First-principles data

## Zn2Sn2As3Sb (C2), point defect Au_Zn, 1/8 substitution
GGA-PBEsol results
substitutional energy: 0.7 eV

## Au5CuBi (P4/mmm), point defect Zn_Cu, 1/4 substitution
r²SCAN results
substitutional energy: -0.4 eV